Calculated properties

Formula & Symmetry & System & Method & Remark & Result \\
\hline
Cu1 In1 Mn2 Se4 & I$\bar{4}$2m & neutral antisite manganese on the selenium sublattice ($\mathrm{Mn_{Se}}$), 32-atom supercell & r2SCAN & doubtful: the moment doesn't fit the electron count, so bands are partly filled on this k-mesh & total spin magnetic moment of the cell 4.828 μ_B; maximum atom-resolved spin moment 4.285 μ_B \\
Ge1 S2 Se4 Sn2 & - & bismuth dopant on a tin site ($\mathrm{Bi_{Sn}}$) in a sheet, with 25% bismuth & PBEsol & doubtful & total spin magnetic moment of the cell 0.280 μ_B; maximum atom-resolved spin moment 0.042 μ_B \\
ordered W$_{0.75}$Mo$_{0.25}$S$_{0.5}$Se$_{1.5}$ & Cm & neutral antisite sulfur on the tungsten sublattice ($\mathrm{S_{W}}$) (next to 6 Se), 24-atom supercell & rVV10 & doubtful & total spin magnetic moment of the cell 0.131 μ_B; maximum atom-resolved spin moment 0.050 μ_B \\
Bi2 F12 Mg1 & P$\bar{1}$ & oxygen dopant on a fluorine site ($\mathrm{O_{F}}$) (site 4 of 6), 1/24 substitution & vdW-DF & - & total spin magnetic moment of the cell 1 μ_B; maximum atom-resolved spin moment 0.957 μ_B \\
Cs3 Mn1 O3 & P1 & strontium dopant on a cesium site ($\mathrm{Sr_{Cs}}$) (5-fold site), 1/12 substitution & optPBE-vdW & - & total spin magnetic moment of the cell 1 μ_B; maximum atom-resolved spin moment 3.319 μ_B \\
Al1 Co1 Fe1 Ni1 & F$\bar{4}$3m & ruthenium dopant on a cobalt site ($\mathrm{Ru_{Co}}$), 1/8 substitution & r2SCAN & doubtful & total spin magnetic moment of the cell 42.34 μ_B \\
Li1 N4 Nb1 Sc2 & Fmm2 & neutral lithium vacancy ($\mathrm{V_{Li}}$), 32-atom supercell & AM05 & doubtful & total spin magnetic moment of the cell 0.407 μ_B; maximum atom-resolved spin moment 0.079 μ_B \\
Ag2 O3 Se1 & P2$_1$/c & antimony dopant on a selenium site ($\mathrm{Sb_{Se}}$), 1/8 substitution & PBEsol & doubtful: it relaxed to a cell whose proportions differ from the given one's by over 8% & total spin magnetic moment of the cell 1 μ_B; maximum atom-resolved spin moment 0.289 μ_B \\